Relaxed structures from a DFT study of Mg at the Σ7 (0001) twist grain boundary in hcp Ru

They can include metastable forms and reference structures, such as a clean host or a free molecule. Learned potentials proposed many of the starting structures, and made any amorphous part.

A periodic cell (MgRu251), relaxed in r2SCAN with the first 42 atoms held:
252
Lattice="12.3917 0 0 -6.1959 10.7316 0 0 0 25.8435" pbc="T T T"
Ru 8.261 0 1.094
Ru 2.065 3.577 1.094
Ru -4.131 7.154 1.094
Ru 5.596 0.525 1.155
Ru 2.943 1.006 1.155
Ru 0.365 1.547 1.186
Ru 10.049 2.046 1.155
Ru 7.354 2.487 1.186
Ru 4.674 3.119 1.186
Ru -0.6 4.102 1.155
Ru 9.139 4.584 1.155
Ru 6.561 5.124 1.186
Ru 3.853 5.623 1.155
Ru 1.158 6.065 1.186
Ru -1.523 6.697 1.186
Ru 5.596 7.679 1.155
Ru 2.943 8.161 1.155
Ru 0.365 8.702 1.186
Ru -2.343 9.2 1.155
Ru -5.039 9.642 1.186
Ru 4.674 10.274 1.186
Ru 4.131 0 24.749
Ru 6.796 0.525 24.688
Ru 9.449 1.006 24.688
Ru -0.365 1.547 24.658
Ru 2.343 2.046 24.688
Ru 5.038 2.487 24.658
Ru 7.718 3.119 24.658
Ru -2.065 3.577 24.749
Ru 0.6 4.102 24.688
Ru 3.253 4.584 24.688
Ru 5.831 5.124 24.658
Ru 8.539 5.623 24.688
Ru -1.158 6.065 24.658
Ru 1.522 6.697 24.658
Ru 4.131 7.154 24.749
Ru 6.796 7.679 24.688
Ru -2.943 8.161 24.688
Ru -0.365 8.702 24.658
Ru 2.343 9.2 24.688
Ru 5.038 9.642 24.658
Ru -4.674 10.274 24.658
Ru 4.129 0 3.298
Ru 1.484 0.495 3.253
Ru 11.218 1.04 3.253
Ru 8.562 1.527 3.256
Ru 5.879 2.044 3.255
Ru 3.234 2.553 3.256
Ru 0.589 3.076 3.252
Ru 10.323 3.578 3.296
Ru 7.682 4.072 3.256
Ru 5.024 4.616 3.254
Ru 2.366 5.105 3.252
Ru -0.316 5.621 3.267
Ru -2.961 6.128 3.252
Ru 6.785 6.652 3.255
Ru 4.129 7.154 3.296
Ru 1.483 7.649 3.251
Ru -1.173 8.194 3.251
Ru -3.83 8.682 3.255
Ru 5.88 9.198 3.252
Ru 3.234 9.706 3.255
Ru 0.589 10.229 3.257
Ru 5.602 0.508 5.381
Ru 2.951 1.023 5.379
Ru 0.302 1.531 5.386
Ru 10.026 2.044 5.378
Ru 7.37 2.549 5.391
Ru 4.715 3.072 5.392
Ru 2.063 3.578 5.373
Ru -0.594 4.086 5.379
Ru 9.147 4.598 5.392
Ru 6.497 5.11 5.392
Ru 3.835 5.622 5.377
Ru 1.173 6.125 5.393
Ru -1.481 6.651 5.391
Ru 8.257 7.153 5.362
Ru 5.603 7.663 5.377
Ru 2.951 8.178 5.378
Ru 0.297 8.686 5.401
Ru -2.364 9.202 5.379
Ru -5.022 9.703 5.388
Ru 4.714 10.224 5.386
Ru 2.063 10.73 5.363
Ru 1.475 0.505 7.526
Ru 11.209 1.025 7.521
Ru 8.551 1.529 7.539
Ru 5.889 2.044 7.529
Ru 3.236 2.56 7.546
Ru 0.59 3.063 7.526
Ru 10.314 3.572 7.544
Ru 7.674 4.083 7.539
Ru 5.013 4.605 7.531
Ru 2.363 5.107 7.53
Ru -0.312 5.624 7.549
Ru -2.965 6.131 7.53
Ru 6.78 6.645 7.54
Ru 1.473 7.666 7.516
Ru -1.185 8.187 7.524
Ru -3.841 8.685 7.539
Ru 5.889 9.199 7.526
Ru 3.238 9.709 7.538
Ru 0.583 10.217 7.546
Ru 4.126 -0.001 7.559
Ru 4.126 7.156 7.556
Ru 2.048 3.587 9.63
Ru -0.588 4.066 9.617
Ru 1.171 6.119 9.624
Ru -1.5 6.664 9.643
Ru 8.254 7.155 9.616
Ru 2.058 10.728 9.621
Ru 5.601 0.503 9.663
Ru 2.956 1.03 9.662
Ru 0.31 1.534 9.653
Ru 10.02 2.049 9.655
Ru 7.361 2.536 9.663
Ru 4.707 3.083 9.666
Ru 9.164 4.606 9.682
Ru 6.502 5.108 9.667
Ru 3.823 5.629 9.658
Ru 5.599 7.657 9.663
Ru 2.956 8.18 9.656
Ru 0.303 8.674 9.68
Ru -2.38 9.205 9.666
Ru -5.03 9.692 9.664
Ru 4.703 10.234 9.664
Ru 1.505 0.482 11.72
Ru 11.238 1.089 11.723
Ru 5.827 2.032 11.736
Ru 7.708 4.026 11.742
Ru 5.007 4.668 11.731
Ru 1.528 7.631 11.74
Ru 5.826 9.184 11.736
Ru 8.551 1.54 11.759
Ru 3.253 2.587 11.767
Ru 0.637 2.992 11.789
Ru 10.248 3.501 11.838
Ru 2.352 5.109 11.785
Mg -0.42 5.601 11.817
Ru -3.028 6.145 11.79
Ru 6.799 6.634 11.761
Ru 4.125 7.163 11.834
Ru -1.179 8.31 11.766
Ru -3.868 8.684 11.77
Ru 3.242 9.7 11.762
Ru 0.593 10.205 11.764
Ru -2.057 10.726 11.824
Ru 8.267 0.003 14.013
Ru 2.075 3.573 14.016
Ru -4.126 7.163 14.029
Ru 10.878 0.464 14.102
Ru 1.169 1.085 14.115
Ru 3.859 1.53 14.075
Ru 6.563 2.031 14.112
Ru 9.136 2.571 14.087
Ru -0.603 3.067 14.051
Ru 4.685 4.038 14.113
Ru 7.357 4.669 14.111
Ru -2.337 5.109 14.088
Ru 2.952 6.155 14.084
Ru 5.606 6.632 14.08
Ru -1.517 7.585 14.092
Ru 1.173 8.235 14.114
Ru 3.861 8.69 14.077
Ru 6.567 9.186 14.112
Ru -3.253 9.728 14.079
Ru -0.594 10.206 14.075
Ru 0.418 5.613 14.172
Ru 4.138 -0.001 16.219
Ru 6.794 0.501 16.178
Ru 9.439 1.025 16.18
Ru -0.309 1.542 16.17
Ru 2.377 2.05 16.182
Ru 5.031 2.537 16.178
Ru 7.684 3.083 16.182
Ru -2.059 3.578 16.224
Ru 0.596 4.067 16.189
Ru 3.246 4.603 16.184
Ru 5.887 5.113 16.18
Ru 8.572 5.629 16.187
Ru -1.169 6.115 16.186
Ru 1.497 6.67 16.192
Ru 4.142 7.158 16.225
Ru 6.792 7.658 16.183
Ru -2.949 8.18 16.177
Ru -0.31 8.689 16.177
Ru 2.378 9.208 16.179
Ru 5.032 9.697 16.178
Ru -4.705 10.238 16.181
Ru 8.266 0.001 18.287
Ru 10.919 0.507 18.315
Ru 1.181 1.028 18.317
Ru 3.839 1.53 18.305
Ru 6.501 2.043 18.315
Ru 9.152 2.554 18.304
Ru -0.587 3.067 18.307
Ru 2.071 3.576 18.289
Ru 4.722 4.083 18.318
Ru 7.377 4.605 18.318
Ru -2.357 5.107 18.309
Ru 0.306 5.62 18.32
Ru 2.96 6.133 18.307
Ru 5.61 6.645 18.307
Ru -4.126 7.156 18.288
Ru -1.473 7.66 18.316
Ru 1.182 8.186 18.316
Ru 3.84 8.688 18.305
Ru 6.501 9.199 18.316
Ru -3.238 9.709 18.304
Ru -0.587 10.223 18.305
Ru 4.134 0 20.48
Ru 6.79 0.51 20.464
Ru 9.442 1.023 20.464
Ru -0.299 1.533 20.452
Ru 2.365 2.046 20.463
Ru 5.022 2.549 20.453
Ru 7.677 3.072 20.454
Ru -2.063 3.578 20.482
Ru 0.594 4.086 20.466
Ru 3.246 4.601 20.466
Ru 5.897 5.111 20.454
Ru 8.56 5.624 20.465
Ru -1.174 6.128 20.452
Ru 1.483 6.65 20.451
Ru 4.134 7.155 20.482
Ru 6.791 7.665 20.464
Ru -2.95 8.178 20.465
Ru -0.299 8.688 20.454
Ru 2.365 9.201 20.463
Ru 5.022 9.705 20.454
Ru -4.714 10.226 20.453
Ru 8.262 0 22.547
Ru 2.066 3.576 22.546
Ru -4.13 7.154 22.548
Ru 10.907 0.494 22.59
Ru 1.171 1.039 22.59
Ru 3.828 1.526 22.588
Ru 6.511 2.043 22.589
Ru 9.156 2.551 22.588
Ru -0.591 3.076 22.588
Ru 4.711 4.071 22.59
Ru 7.368 4.616 22.59
Ru -2.368 5.104 22.59
Ru 0.316 5.62 22.591
Ru 2.96 6.128 22.589
Ru 5.606 6.653 22.589
Ru -1.484 7.648 22.589
Ru 1.172 8.193 22.59
Ru 3.828 8.681 22.588
Ru 6.511 9.197 22.59
Ru -3.236 9.706 22.588
Ru -0.591 10.23 22.588

A periodic cell (MgRu251), relaxed in r2SCAN with the first 42 atoms held:
252
Lattice="12.3917 0 0 -6.1959 10.7316 0 0 0 25.8435" pbc="T T T"
Ru 8.261 0 1.094
Ru 2.065 3.577 1.094
Ru -4.131 7.154 1.094
Ru 5.596 0.525 1.155
Ru 2.943 1.006 1.155
Ru 0.365 1.547 1.186
Ru 10.049 2.046 1.155
Ru 7.354 2.487 1.186
Ru 4.674 3.119 1.186
Ru -0.6 4.102 1.155
Ru 9.139 4.584 1.155
Ru 6.561 5.124 1.186
Ru 3.853 5.623 1.155
Ru 1.158 6.065 1.186
Ru -1.523 6.697 1.186
Ru 5.596 7.679 1.155
Ru 2.943 8.161 1.155
Ru 0.365 8.702 1.186
Ru -2.343 9.2 1.155
Ru -5.039 9.642 1.186
Ru 4.674 10.274 1.186
Ru 4.131 0 24.749
Ru 6.796 0.525 24.688
Ru 9.449 1.006 24.688
Ru -0.365 1.547 24.658
Ru 2.343 2.046 24.688
Ru 5.038 2.487 24.658
Ru 7.718 3.119 24.658
Ru -2.065 3.577 24.749
Ru 0.6 4.102 24.688
Ru 3.253 4.584 24.688
Ru 5.831 5.124 24.658
Ru 8.539 5.623 24.688
Ru -1.158 6.065 24.658
Ru 1.522 6.697 24.658
Ru 4.131 7.154 24.749
Ru 6.796 7.679 24.688
Ru -2.943 8.161 24.688
Ru -0.365 8.702 24.658
Ru 2.343 9.2 24.688
Ru 5.038 9.642 24.658
Ru -4.674 10.274 24.658
Ru 4.127 0.002 3.3
Ru 1.485 0.494 3.252
Ru 11.219 1.04 3.251
Ru 8.564 1.527 3.257
Ru 5.88 2.043 3.255
Ru 3.234 2.55 3.252
Ru 0.59 3.075 3.267
Ru -2.066 3.576 3.295
Ru 7.681 4.071 3.254
Ru 5.023 4.617 3.254
Ru 2.365 5.104 3.253
Ru -0.316 5.621 3.252
Ru -2.962 6.129 3.254
Ru 6.785 6.653 3.254
Ru 4.128 7.154 3.298
Ru 1.483 7.647 3.256
Ru -1.173 8.195 3.255
Ru -3.83 8.682 3.256
Ru 5.879 9.197 3.252
Ru 3.234 9.706 3.256
Ru 0.589 10.23 3.257
Ru 8.259 -0.001 5.363
Ru 5.603 0.508 5.381
Ru 2.95 1.022 5.391
Ru 0.301 1.532 5.387
Ru 10.029 2.046 5.389
Ru 7.372 2.549 5.39
Ru 4.716 3.07 5.388
Ru 2.064 3.578 5.365
Ru -0.592 4.087 5.379
Ru 9.146 4.598 5.377
Ru 6.495 5.11 5.388
Ru 3.831 5.623 5.378
Ru 1.174 6.124 5.4
Ru -1.481 6.651 5.388
Ru 8.258 7.154 5.361
Ru 5.603 7.661 5.377
Ru 2.95 8.176 5.38
Ru 0.3 8.687 5.393
Ru -2.364 9.201 5.38
Ru -5.02 9.702 5.388
Ru 4.713 10.224 5.389
Ru 1.476 0.503 7.524
Ru 11.205 1.024 7.517
Ru 8.557 1.532 7.545
Ru 5.891 2.041 7.528
Ru 3.243 2.552 7.531
Ru 10.318 3.577 7.546
Ru 7.669 4.082 7.525
Ru 5.014 4.604 7.527
Ru 2.36 5.109 7.534
Ru -0.307 5.626 7.527
Ru -2.959 6.133 7.537
Ru 6.782 6.645 7.535
Ru 1.473 7.654 7.537
Ru -1.181 8.185 7.527
Ru -3.838 8.686 7.539
Ru 5.889 9.197 7.526
Ru 3.236 9.708 7.54
Ru 0.587 10.222 7.541
Ru 4.122 0.003 7.564
Ru 0.584 3.067 7.552
Ru 4.125 7.155 7.555
Ru 8.257 -0.001 9.621
Ru 0.306 1.526 9.629
Ru 2.063 3.572 9.604
Ru -0.603 4.086 9.634
Ru 8.254 7.154 9.617
Ru 5.601 0.496 9.664
Ru 2.943 1.035 9.686
Ru 10.031 2.052 9.672
Ru 7.366 2.535 9.664
Ru 4.709 3.078 9.661
Ru 9.149 4.602 9.657
Ru 6.506 5.109 9.661
Ru 3.828 5.625 9.656
Ru 1.163 6.099 9.679
Ru -1.496 6.667 9.654
Ru 5.6 7.653 9.66
Ru 2.954 8.178 9.668
Ru 0.313 8.686 9.665
Ru -2.371 9.206 9.664
Ru -5.03 9.69 9.658
Ru 4.708 10.233 9.656
Ru 11.205 1.049 11.746
Ru 5.828 2.02 11.73
Ru 7.724 4.037 11.73
Ru 5.033 4.664 11.729
Ru 1.511 7.607 11.74
Ru -1.155 8.226 11.729
Ru 5.832 9.187 11.729
Ru 4.128 0.004 11.834
Ru 1.541 0.401 11.767
Ru 8.533 1.53 11.771
Ru 3.305 2.562 11.787
Ru 10.269 3.593 11.827
Ru 2.392 5.143 11.772
Ru -0.401 5.656 11.751
Ru -2.957 6.139 11.756
Ru 6.793 6.625 11.763
Ru 4.118 7.133 11.825
Ru -3.868 8.686 11.762
Ru 3.264 9.745 11.758
Ru 0.597 10.203 11.768
Mg 0.637 3.065 11.863
Ru -4.135 7.16 14.015
Ru 2.067 10.728 14.018
Ru 10.877 0.475 14.125
Ru 1.15 1.094 14.101
Ru 3.857 1.534 14.092
Ru 6.555 2.031 14.109
Ru 9.142 2.576 14.072
Ru -0.649 3.053 14.13
Ru 2.116 3.608 14.086
Ru 4.684 4.042 14.109
Ru 7.36 4.672 14.105
Ru -2.341 5.111 14.075
Ru 0.386 5.593 14.086
Ru 2.95 6.149 14.09
Ru 5.603 6.634 14.078
Ru -1.516 7.618 14.11
Ru 1.158 8.245 14.109
Ru 3.856 8.695 14.075
Ru 6.558 9.193 14.108
Ru -3.245 9.727 14.074
Ru -0.593 10.205 14.084
Ru 6.791 0.504 16.179
Ru 9.432 1.025 16.188
Ru -0.307 1.527 16.194
Ru 2.373 2.043 16.186
Ru 5.031 2.541 16.183
Ru 7.683 3.085 16.176
Ru -2.059 3.579 16.225
Ru 0.598 4.082 16.18
Ru 3.247 4.607 16.191
Ru 5.891 5.116 16.179
Ru 8.568 5.63 16.176
Ru -1.162 6.119 16.178
Ru 1.487 6.661 16.18
Ru 4.139 7.159 16.222
Ru 6.792 7.658 16.178
Ru -2.955 8.181 16.177
Ru -0.311 8.687 16.179
Ru 2.374 9.206 16.178
Ru 5.027 9.692 16.182
Ru -4.706 10.241 16.177
Ru -2.06 10.73 16.226
Ru 10.915 0.505 18.318
Ru 1.18 1.027 18.319
Ru 3.837 1.532 18.307
Ru 6.501 2.044 18.317
Ru 9.148 2.556 18.306
Ru -0.588 3.068 18.311
Ru 2.068 3.576 18.294
Ru 4.723 4.084 18.319
Ru 7.376 4.605 18.316
Ru -2.359 5.11 18.3
Ru 0.305 5.619 18.309
Ru 2.957 6.134 18.303
Ru 5.608 6.647 18.305
Ru -4.127 7.155 18.287
Ru -1.476 7.66 18.316
Ru 1.18 8.183 18.316
Ru 3.835 8.685 18.307
Ru 6.501 9.199 18.316
Ru -3.24 9.708 18.304
Ru -0.588 10.223 18.305
Ru 2.066 10.73 18.289
Ru 4.133 0 20.482
Ru 6.789 0.509 20.465
Ru 9.44 1.023 20.466
Ru -0.3 1.533 20.456
Ru 2.365 2.047 20.466
Ru 5.021 2.55 20.456
Ru 7.678 3.073 20.453
Ru -2.063 3.578 20.48
Ru 0.593 4.089 20.463
Ru 3.245 4.601 20.465
Ru 5.897 5.111 20.454
Ru 8.561 5.623 20.463
Ru -1.174 6.127 20.455
Ru 1.48 6.649 20.456
Ru 4.133 7.154 20.481
Ru 6.79 7.664 20.463
Ru -2.951 8.177 20.464
Ru -0.299 8.688 20.452
Ru 2.364 9.201 20.465
Ru 5.021 9.704 20.454
Ru -4.715 10.226 20.454
Ru 8.261 0 22.547
Ru 2.066 3.577 22.549
Ru -4.13 7.154 22.547
Ru 10.906 0.494 22.59
Ru 1.171 1.038 22.59
Ru 3.828 1.527 22.588
Ru 6.511 2.043 22.59
Ru 9.156 2.551 22.589
Ru -0.592 3.076 22.591
Ru 4.711 4.072 22.589
Ru 7.368 4.616 22.59
Ru -2.368 5.104 22.588
Ru 0.315 5.62 22.59
Ru 2.96 6.128 22.588
Ru 5.605 6.653 22.588
Ru -1.485 7.649 22.59
Ru 1.171 8.194 22.59
Ru 3.828 8.681 22.589
Ru 6.511 9.197 22.59
Ru -3.236 9.705 22.588
Ru -0.591 10.23 22.588

A periodic cell (MgRu251), relaxed in r2SCAN with the first 42 atoms held:
252
Lattice="12.3917 0 0 -6.1959 10.7316 0 0 0 25.8435" pbc="T T T"
Ru 8.261 0 1.094
Ru 2.065 3.577 1.094
Ru -4.131 7.154 1.094
Ru 5.596 0.525 1.155
Ru 2.943 1.006 1.155
Ru 0.365 1.547 1.186
Ru 10.049 2.046 1.155
Ru 7.354 2.487 1.186
Ru 4.674 3.119 1.186
Ru -0.6 4.102 1.155
Ru 9.139 4.584 1.155
Ru 6.561 5.124 1.186
Ru 3.853 5.623 1.155
Ru 1.158 6.065 1.186
Ru -1.523 6.697 1.186
Ru 5.596 7.679 1.155
Ru 2.943 8.161 1.155
Ru 0.365 8.702 1.186
Ru -2.343 9.2 1.155
Ru -5.039 9.642 1.186
Ru 4.674 10.274 1.186
Ru 4.131 0 24.749
Ru 6.796 0.525 24.688
Ru 9.449 1.006 24.688
Ru -0.365 1.547 24.658
Ru 2.343 2.046 24.688
Ru 5.038 2.487 24.658
Ru 7.718 3.119 24.658
Ru -2.065 3.577 24.749
Ru 0.6 4.102 24.688
Ru 3.253 4.584 24.688
Ru 5.831 5.124 24.658
Ru 8.539 5.623 24.688
Ru -1.158 6.065 24.658
Ru 1.522 6.697 24.658
Ru 4.131 7.154 24.749
Ru 6.796 7.679 24.688
Ru -2.943 8.161 24.688
Ru -0.365 8.702 24.658
Ru 2.343 9.2 24.688
Ru 5.038 9.642 24.658
Ru -4.674 10.274 24.658
Ru 4.129 0 3.299
Ru 1.484 0.495 3.254
Ru 11.22 1.041 3.253
Ru 8.563 1.528 3.254
Ru 5.881 2.044 3.254
Ru 3.235 2.551 3.255
Ru 0.589 3.076 3.254
Ru -2.067 3.578 3.308
Ru 7.682 4.071 3.252
Ru 5.024 4.616 3.254
Ru 2.367 5.104 3.254
Ru -0.317 5.621 3.252
Ru -2.961 6.128 3.253
Ru 6.786 6.653 3.254
Ru 4.13 7.154 3.296
Ru 1.484 7.649 3.253
Ru -1.173 8.193 3.254
Ru -3.829 8.682 3.256
Ru 5.881 9.198 3.254
Ru 3.235 9.706 3.254
Ru 0.59 10.231 3.255
Ru 8.259 -0.001 5.361
Ru 5.604 0.508 5.379
Ru 2.952 1.022 5.379
Ru 0.301 1.533 5.399
Ru 10.029 2.045 5.38
Ru 7.373 2.549 5.398
Ru 4.716 3.071 5.39
Ru 2.066 3.576 5.361
Ru -0.591 4.086 5.38
Ru 9.147 4.6 5.38
Ru 6.496 5.109 5.388
Ru 3.834 5.623 5.377
Ru 1.176 6.127 5.388
Ru -1.48 6.648 5.399
Ru -4.131 7.155 5.361
Ru 5.603 7.663 5.378
Ru 2.952 8.176 5.377
Ru 0.301 8.687 5.39
Ru -2.363 9.2 5.379
Ru -5.02 9.704 5.39
Ru 4.717 10.225 5.388
Ru 1.474 0.507 7.534
Ru 11.215 1.026 7.522
Ru 8.552 1.529 7.532
Ru 5.893 2.044 7.533
Ru 3.241 2.554 7.54
Ru 0.591 3.066 7.532
Ru 7.67 4.081 7.522
Ru 5.014 4.604 7.527
Ru 2.36 5.108 7.536
Ru -0.304 5.624 7.521
Ru -2.955 6.135 7.532
Ru 6.784 6.646 7.536
Ru 1.476 7.661 7.527
Ru -1.18 8.18 7.534
Ru -3.836 8.686 7.539
Ru 5.893 9.197 7.527
Ru 3.241 9.709 7.536
Ru 0.588 10.222 7.539
Ru 4.128 0 7.556
Ru 10.324 3.577 7.569
Ru 4.128 7.154 7.553
Ru 8.259 0.001 9.618
Ru 10.021 2.042 9.641
Ru 2.062 3.576 9.619
Ru -0.587 4.081 9.642
Ru 9.147 4.606 9.642
Ru 6.505 5.116 9.65
Ru 1.175 6.113 9.649
Ru 8.26 7.153 9.619
Ru 4.704 10.231 9.65
Ru 5.599 0.503 9.662
Ru 2.956 1.021 9.662
Ru 0.306 1.537 9.671
Ru 7.371 2.54 9.671
Ru 4.707 3.08 9.663
Ru 3.828 5.626 9.663
Ru -1.489 6.651 9.671
Ru 5.601 7.658 9.664
Ru 2.956 8.177 9.663
Ru 0.311 8.689 9.663
Ru -2.367 9.205 9.662
Ru -5.025 9.691 9.662
Ru 1.521 0.453 11.732
Ru 11.25 1.02 11.744
Ru 5.825 2.03 11.733
Ru 7.644 4.052 11.744
Ru 5.055 4.669 11.728
Ru -0.317 5.659 11.745
Ru 1.512 7.592 11.728
Ru -1.159 8.245 11.731
Ru 5.814 9.201 11.73
Ru 4.128 0 11.829
Ru 8.486 1.502 11.781
Ru 3.236 2.568 11.763
Ru 0.648 3.023 11.782
Ru 2.332 5.103 11.763
Ru -2.947 6.205 11.782
Ru 6.802 6.624 11.762
Ru 4.129 7.154 11.823
Ru -3.848 8.675 11.764
Ru 3.248 9.733 11.762
Ru 0.603 10.218 11.762
Mg 10.323 3.577 11.89
Ru 2.07 3.581 14.024
Ru -4.132 7.156 14.024
Ru 2.069 10.728 14.024
Ru 10.875 0.475 14.13
Ru 1.155 1.099 14.104
Ru 3.855 1.531 14.077
Ru 6.574 2.031 14.104
Ru 9.134 2.548 14.116
Ru -0.575 3.057 14.116
Ru 4.684 4.037 14.106
Ru 7.37 4.657 14.13
Ru -2.356 5.127 14.117
Ru 0.353 5.6 14.128
Ru 2.941 6.151 14.072
Ru 5.596 6.623 14.072
Ru -1.524 7.604 14.105
Ru 1.158 8.237 14.105
Ru 3.862 8.687 14.071
Ru 6.56 9.189 14.105
Ru -3.249 9.723 14.077
Ru -0.597 10.208 14.078
Ru 4.133 0.001 16.218
Ru 6.79 0.502 16.18
Ru 9.435 1.02 16.196
Ru -0.308 1.533 16.193
Ru 2.371 2.05 16.18
Ru 5.027 2.539 16.177
Ru 7.681 3.082 16.193
Ru -2.063 3.578 16.217
Ru 0.599 4.082 16.197
Ru 3.243 4.605 16.179
Ru 5.884 5.113 16.177
Ru 8.562 5.631 16.197
Ru -1.168 6.12 16.192
Ru 1.49 6.66 16.177
Ru 4.133 7.155 16.216
Ru 6.787 7.658 16.179
Ru -2.956 8.181 16.18
Ru -0.311 8.69 16.177
Ru 2.371 9.201 16.179
Ru 5.027 9.692 16.176
Ru -4.707 10.236 16.177
Ru 10.914 0.504 18.313
Ru 1.181 1.026 18.319
Ru 3.837 1.53 18.305
Ru 6.497 2.042 18.318
Ru 9.152 2.556 18.309
Ru -0.592 3.069 18.31
Ru 2.073 3.576 18.293
Ru 4.719 4.082 18.315
Ru 7.373 4.605 18.314
Ru -2.36 5.106 18.31
Ru 0.304 5.621 18.313
Ru 2.956 6.131 18.304
Ru 5.605 6.647 18.304
Ru -4.131 7.16 18.293
Ru -1.478 7.662 18.318
Ru 1.178 8.182 18.315
Ru 3.834 8.684 18.304
Ru 6.499 9.199 18.315
Ru -3.242 9.711 18.305
Ru -0.591 10.221 18.305
Ru 2.063 10.727 18.292
Ru 4.132 0 20.481
Ru 6.787 0.509 20.465
Ru 9.44 1.022 20.467
Ru -0.3 1.533 20.457
Ru 2.364 2.046 20.465
Ru 5.02 2.55 20.455
Ru 7.676 3.072 20.457
Ru -2.064 3.578 20.48
Ru 0.593 4.087 20.467
Ru 3.244 4.601 20.466
Ru 5.896 5.111 20.452
Ru 8.558 5.623 20.467
Ru -1.175 6.127 20.457
Ru 1.48 6.649 20.452
Ru 4.132 7.154 20.482
Ru 6.787 7.663 20.465
Ru -2.952 8.178 20.466
Ru -0.3 8.688 20.455
Ru 2.364 9.2 20.465
Ru 5.02 9.704 20.453
Ru -4.716 10.226 20.455
Ru 8.26 -0.001 22.548
Ru 2.066 3.576 22.547
Ru -4.131 7.155 22.548
Ru 10.906 0.494 22.59
Ru 1.171 1.039 22.59
Ru 3.827 1.526 22.589
Ru 6.51 2.042 22.59
Ru 9.156 2.551 22.59
Ru -0.592 3.076 22.59
Ru 4.711 4.071 22.59
Ru 7.366 4.616 22.59
Ru -2.369 5.103 22.59
Ru 0.315 5.62 22.59
Ru 2.959 6.128 22.589
Ru 5.605 6.653 22.589
Ru -1.486 7.649 22.59
Ru 1.171 8.193 22.59
Ru 3.827 8.681 22.589
Ru 6.51 9.198 22.59
Ru -3.237 9.706 22.589
Ru -0.592 10.23 22.589
